Simulation summary

* InSb (F-43m) with Se on 6.25% of the Sb sites (9.0×10²⁰ cm⁻³), periodic array of neutral dopants, at the undoped r2SCAN+rVV10 lattice, no spin-orbit coupling: HSE06 on r2SCAN geometries (remark: this method missed its lab check; the sampled k-points may miss some valleys) optical band gap widening (undoped host, same electron concentration, jellium background) 1.192 eV, optical effective mass of the undoped host with the same number of electrons added in a jellium background 0.199 m_e, Drude plasma frequency of the pristine host with the same electron concentration and a uniform compensating background 2.50 eV